Within r²SCAN, the (110) face of N₇Zr₈ (C2/m) (top layer half a layer of N, then 2 Zr) is found to have an electron work function of 3.41 eV.
The (100) face of GaMn₃N (Pm3̄m) (top layer MnGa, then Mn₂N) was studied in r²SCAN, where its electron work function equals 4.32 eV.
Within r2SCAN+rVV10, the (210) surface of PtPb3Bi (P42/mnm) (ending in 2 Pb over Bi, half a plane of Pb, Bi, Pt, Pt and 2 Pb) is found to have an electron work function of 3.96 eV.
Within r²SCAN, the (100) surface of CsCl-type MgPd (Pm-3m) (ending in Pd over Mg) is found to have an electron work function of 4.50 eV.
Within r2SCAN+rVV10, the (0001) surface of Y8P3Te4S (R-3m) (ending in half a plane of Te over 4 Y) is found to have an electron work function of 4.67 eV.
Within r2SCAN+rVV10, the (011) face of As₃BiGa₄ (Amm2) (top layer half a layer of Ga, then Ga and 2 As) is found to have an electron work function of 4.13 eV.
Within r²SCAN, the (110) face of Ga₃Y₅ (C2/m) (top layer Y₂Ga₂, then Y) is found to have an electron work function of 3.33 eV.
The (001) face of AsS₂Sc₄ (Cmcm) (top layer ScAs, then Sc) was studied in r²SCAN, where its electron work function equals 2.97 eV.
Within r²SCAN, the (001) face of Ba₅BiIn₂ (I4/mcm) (top layer half a layer of Bi, then 2 Ba) is found to have an electron work function of 2.86 eV.
The (001) surface of Ni3Te2Se4 (C2/m) (ending in Se over Te) was studied in r²SCAN, where its electron work function equals 5.15 eV.
The (010) face of B33 HfPt (top layer Pt, then Hf) was studied in r²SCAN, where its electron work function equals 4.49 eV.
The (110) face of C₄Nb₄Sc (I4/m) (top layer NbC, then C) was studied in r²SCAN, where its electron work function equals 3.54 eV.
The (010) face of CdCu₂GeSSe₃ (Cm) (top layer half a layer of CuSe, then CdGeSeS) was studied in r²SCAN, where its electron work function equals 5.52 eV.
Within r²SCAN, the (001) face of AuCa (Cmcm) (top layer AuCa, then AuCa) is found to have an electron work function of 3.05 eV.
Within r²SCAN, the (001) face of Co₃Fe (P4/mmm) (top layer Co, then Fe) is found to have an electron work function of 4.48 eV.
The (010) face of B₅Ir₃Mo₂ (Imm2) (top layer IrB, then Ir) was studied in r²SCAN, where its electron work function equals 4.78 eV.